Simulation summary

rev-vdW-DF2 on r²SCAN+rVV10 geometries gives the reaction Si-CH3 + HCl → Si-Cl + CH4 of one molecule with one Si-CH3 bond in amorphous SiCN:H with a hydrogen content of 39 at.% (simulation cell Si36N22C28H54) (lowest found in a search over such bonds) (remark: the same calculation in r2SCAN+rVV10 missed its lab check on reaction energies; the glass is a bond-switching model) an overall reaction energy from the separated molecule and glass to the reacted glass and gaseous by-product (negative if exothermic) of -1.27 eV.

scalar-relativistic PBE0 gives the isolated neutral Co–Hg diatomic system (lowest electronic state found, head-on collision, by centre-of-mass energy) (remark: not checked against measurements) a classical turning point at 1000 eV of 0.658 Å and a classical turning point at 3000 eV of 0.4811 Å.